Q: What does r2SCAN meta-GGA give for tetragonal AlAu₂Pd₆ [P4₂/mnm, no. 136]?
A: The shear modulus is 41 GPa and the Young's modulus is 113 GPa.

Q: What does r2SCAN meta-GGA give for rhombohedral Cu₄PtEr [R3m, no. 160]?
A: The shear modulus is 51 GPa and the Young's modulus is 136 GPa.

Q: What does r²SCAN+rVV10 give for wurtzite MgTe [P63mc]?
A: The shear modulus is 13 GPa and the Young's modulus is 34 GPa.

Q: What does r2SCAN meta-GGA give for Mn₂SiS₄ olivine?
A: The shear modulus is 31 GPa and the Young's modulus is 80 GPa.

Task: estimate the r²SCAN+rVV10 result for Nd4Bi3Te [I4/mmm].
Answer: shear modulus 35 GPa and Young's modulus 88 GPa

Task: estimate the r2SCAN meta-GGA result for cubic Pd₃CdO₄ [Pm-3n, no. 223].
Answer: shear modulus 47 GPa and Young's modulus 130 GPa

Task: estimate the r2SCAN meta-GGA result for HfPtZn2 [F-43m].
Answer: shear modulus 24 GPa and Young's modulus 67 GPa

Task: estimate the r²SCAN+rVV10 result for tetragonal GaZnNi [P4₂/mmc, no. 131].
Answer: shear modulus 59 GPa and Young's modulus 152 GPa

Task: estimate the r2SCAN meta-GGA result for CuRh2Te4 [Fd-3m].
Answer: shear modulus 25 GPa and Young's modulus 69 GPa

Task: estimate the r²SCAN+rVV10 result for monoclinic GaInCu₂Te₂Se₂ [C2, no. 5].
Answer: shear modulus 25 GPa and Young's modulus 66 GPa

Q: What does r2SCAN meta-GGA give for triclinic Nb₇TiZr₈C₁₆ [P-1, no. 2]?
A: The shear modulus is 197 GPa and the Young's modulus is 474 GPa.

Q: What does r2SCAN meta-GGA give for Co8RuGe8Te7 [P1]?
A: The shear modulus is 76 GPa and the Young's modulus is 186 GPa.

Task: estimate the r²SCAN+rVV10 result for tetragonal AlGaBaS₄ [P4/nbm, no. 125].
Answer: shear modulus 21 GPa and Young's modulus 54 GPa

Task: estimate the DFT (PBEsol) result for hexagonal Bi₅MgLa₃ [P6₃/mcm, no. 193].
Answer: shear modulus 18 GPa and Young's modulus 50 GPa

Q: What does r2SCAN meta-GGA give for orthorhombic Pt₃Nb₂ [Immm, no. 71]?
A: The shear modulus is 108 GPa and the Young's modulus is 283 GPa.

Task: estimate the r2SCAN meta-GGA result for monoclinic Sc₅AsTe₅ [Cm, no. 8].
Answer: shear modulus 37 GPa and Young's modulus 91 GPa